Task: estimate the DFT-PBE result for NaEuAsS4 (space group Ama2).
Answer: density 3.67 g/cm3, formation energy with respect to competing phases 39 meV per atom and atomisation energy per atom 3.57 eV per atom

Task: estimate the PBEsol, harmonic result for LiSmS2 (space group R-3m).
Answer: lowest zone-centre optic phonon wavenumber calculated with PBEsol (negative when imaginary) 24 cm-1, GGA-PBEsol frequency of the top Gamma-point phonon excluding the LO shift 373 cm-1, minimum phonon wavenumber over wave vectors that double the unit cell (DFT-PBEsol, negative when imaginary) 17 cm-1, most negative phonon frequency (PBEsol, 0 if no imaginary modes) 0 cm-1, maximum lattice vibrational frequency at the PBEsol level 374 cm-1 and ⟨ωph⟩ from PBEsol 184 cm-1

Task: estimate the r2SCAN+D4 result for Ag2CO3 (space group P1).
Answer: net spin moment 0.00 Bohr magnetons per atom

Task: estimate the DFT-r2SCAN result for Li3ZnGe (space group R3m).
Answer: density 3.64 g/cm3, formation energy with respect to competing phases 42 meV per atom, atomisation energy per atom 2.33 eV per atom and density of states at the Fermi energy 0.19 per eV per atom